Computed values

When YPd2Ag3 (P6/mmm) is calculated with r²SCAN, the mean Bader basin volume (Y) is 17.2 Å³, the mean Bader basin volume (Pd) is 19.9 Å³ and the mean Bader basin volume (Ag) is 19.2 Å³.

When CaAu2Si (Cmcm) is calculated with r²SCAN, the wavelength (dip in reflectance) is 600 nm and the reflectance (dip in reflectance) is 47 %.